With ωB97M-V//ωB97X-D3(BJ), we obtain for gaseous Ti(SiH3)(NMe2)3 (name: tris(dimethylamido)(silyl)titanium) a Ti 3d share of the extra electron's orbital in the relaxed anion of 93 % and a root-mean-square radius of the extra electron's orbital in the relaxed anion of 1.2 Å.